1. amorphous indium gallium zinc oxide with an atomic ratio of In:Ga:Zn = 5:1:3, O atom (neighbours Zn at 1.91 Å (which has 4 O), Zn at 2.00 Å (4 O), Zn at 2.03 Å (5 O), In at 2.12 Å (5 O)), defect-free, melt-quenched sample 1: LAK ΔSCF on r²SCAN geometries (remark: not checked against measurements; a learned potential made the glass) O 1s XPS binding energy shift vs. the mean over O atoms in the defect-free film 0.11 eV